Calculated properties

- GeHgS(11-20) slab (P3m1, No. 156), 8.9 Å thin film: r2SCAN E_surf 0.21 J/m²